Simulation summary

Fe2Co3Ge [P-3m1], (10-10) surface, 3.4 Å film by PBEsol+DMFT -> largest screened d-shell local moment in the paramagnetic phase 2.774 μ_B, largest equal-time local magnetic moment of any d shell 2.923 μ_B
vanadium selenide (V2Se) [P4/nmm, tetragonal], two-dimensional crystal, 1 layer by PBEsol+DMFT -> largest screened d-shell local moment in the paramagnetic phase 0.302 μ_B, largest equal-time local magnetic moment of any d shell 1.909 μ_B, quasiparticle mass enhancement 1.308
Fe-Co-Ga compound FeCo3Ga2 [P4/mmm, tetragonal], (101) facet, 8.1 Å film by PBEsol+DMFT -> largest screened d-shell local moment in the paramagnetic phase 2.633 μ_B, largest equal-time local magnetic moment of any d shell 2.824 μ_B
CrIr [P4/mmm], (101) surface, 4.3 Å film by PBEsol+DMFT -> largest screened d-shell local moment in the paramagnetic phase 0.467 μ_B, largest equal-time local magnetic moment of any d shell 2.172 μ_B, quasiparticle mass enhancement 1.361
Ti6InGaSe [F-43m] by PBEsol+DMFT -> largest screened d-shell local moment in the paramagnetic phase 0.083 μ_B, largest equal-time local magnetic moment of any d shell 1.653 μ_B
NiSiP2(11-20) [P3m1, trigonal], 6.9 Å film by PBEsol+DMFT -> largest screened d-shell local moment in the paramagnetic phase 0.101 μ_B, largest equal-time local magnetic moment of any d shell 1.027 μ_B, quasiparticle mass enhancement 1.160
MnCo2Ga3 [P4/mmm], neutral Mn vacancy, 24-atom cell by PBEsol+DMFT -> largest screened d-shell local moment in the paramagnetic phase 2.922 μ_B, largest equal-time local magnetic moment of any d shell 3.208 μ_B
manganese aluminum silicide (MnAlSi) [P4/nmm, tetragonal], aluminum-site indium (In_Al), 1 in 8 by PBEsol+DMFT -> largest screened d-shell local moment in the paramagnetic phase 1.901 μ_B, largest equal-time local magnetic moment of any d shell 2.537 μ_B
LiPd2 [Fd-3m], neutral Pd-on-Li antisite, 24-atom cell by PBEsol+DMFT -> largest screened d-shell local moment in the paramagnetic phase 0.049 μ_B, largest equal-time local magnetic moment of any d shell 0.674 μ_B
Nb4Mn4Ru4Al3Ga [P-43m] by PBEsol+DMFT -> largest screened d-shell local moment in the paramagnetic phase 1.118 μ_B, largest equal-time local magnetic moment of any d shell 2.180 μ_B, quasiparticle mass enhancement 1.856
Fe-Ni-Cu compound Fe2Ni3Cu [P4/mmm, tetragonal] by PBEsol+DMFT -> largest screened d-shell local moment in the paramagnetic phase 2.088 μ_B, largest equal-time local magnetic moment of any d shell 2.509 μ_B
Ti2HgCl4 [P-1], Se substituting for Cl (site 2 of 2), 1 in 16 by PBEsol+DMFT -> largest screened d-shell local moment in the paramagnetic phase 0.415 μ_B, largest equal-time local magnetic moment of any d shell 1.618 μ_B